Simulation summary

tetragonal La2MoO6 (#121), at 3 GPa by r2SCAN meta-GGA → photon energy at which the absorption coefficient reaches 10 μm⁻¹ 4.507 eV, optical reflectivity at a wavelength of 589 nm 13.46 %, refractive index n (λ = 589 nm) 2.159, absorption index k at 589 nm 0.000, refractive index n (λ = 193 nm) 2.529, absorption index k at 193 nm 1.189
monoclinic ZnHg2S2Se (#5) by r2SCAN+rVV10 → density 7.380 g/cm3, average nearest-neighbor distance ⟨dNN⟩ 2.397 Å, lattice parameter a 6.508 Å, unit cell dimension b 4.445 Å, lattice parameter c 9.528 Å, β angle of the conventional unit cell 95.51 °
orthorhombic Ni4Ru3Al (#47), -0.75% isotropic strain within the (001) plane by r2SCAN meta-GGA → maximum distance from Al to its first-shell neighbors 2.586 Å, ε⊥ (normal to the (001) plane) 0.897 %
orthorhombic Y2Pt (#62), -2% isotropic strain within the (100) plane by r2SCAN meta-GGA → lattice parameter a 7.314 Å, unit cell dimension b 4.695 Å, lattice parameter c 8.644 Å, density 8.344 g/cm3, average nearest-neighbor distance ⟨dNN⟩ 2.850 Å, distance from yttrium to the closest atom in its first coordination shell 2.823 Å
cubic CO2 (#205) by HSE06+D3 → theoretical E_gap 8.56 eV
orthorhombic CrFePt2 (#59) by PBEsol+DMFT → largest lasting magnetic moment of any d shell in the paramagnetic regime 2.041 μB, maximum short-time (τ = 0) d-shell moment 2.582 μB
NbSn2Te6 (C2/m) by rVV10 → DOS within ~0.2 eV of EF 0.718 states/eV per atom
Nb2W3Sn (Cmmm), on the lattice of V2W3Sn by r2SCAN meta-GGA → average nearest-neighbor distance ⟨dNN⟩ 2.708 Å, average nearest-neighbor distance at the 14-coordinate Nb site 2.913 Å
orthorhombic Cs2AuBi (#63), +3% isotropic strain within the (100) plane by HSE06 hybrid DFT → theoretical E_gap 1.11 eV
rhombohedral Al2Co3 (#166) by PET-OMat-S (machine-learned potential) → formation energy -0.33 eV per atom
triclinic Ag2CuPO4 (#1), uniaxially strained by +1.6% along [001] by r2SCAN meta-GGA → hole effective mass mh* harmonically averaged over directions 2.700 m₀, strain energy 0.428 meV/atom, applied uniaxial stress (σ > 0 for tension) 0.888 GPa
hexagonal Hf3Rh2PtAl3 (#189) by MS-B86bl → formation energy -0.96 eV per atom